Formula & System & Theory & Remark & Result \\
\hline
SiO₂(101) (α-cristobalite, 4.9 single silanols/nm²) & band of the umbrella of SiH3 bonded to O (one mode per cell) at the reacting site before the step O-SiH3* + H2O → O-SiH2(OH)* + H2 (earlier: SiH3(NiPr2) binds at O-H and loses NiPr2 as HNiPr2), 1.6 nm² surface cell & rev-vdW-DF2 & such values missed their lab check in r2SCAN+rVV10 & harmonic vibrational frequency 961 cm^-1 \\
Si(001)-2×1 surface without adsorbates & band of the rock of SiH2 bonded to Cl and Si (mixed with the motion of the slab's own bonds; one mode per cell) at the reacting site after the step SiH3Cl(g) → SiH2Cl* + H* (at the two atoms of one dimer (bare Si and bare Si)), 2.4 nm² surface cell & r2SCAN+rVV10 & the product may have lower forms & harmonic vibrational frequency 492 cm^-1; harmonic wavenumber ν̃ of the deuterated analogue (D instead of H) 416 cm^-1 \\